{"formula": "NaLiBF₅", "sg": "C2/c, #15", "xc": "r2SCAN+D3(BJ)", "remark": "doubtful: it includes the strain energy of another functional's geometry", "formation energy referenced to the I41/amd phases of Li₂BF₅ and Na₂BF₅ [meV per atom]": -1.429}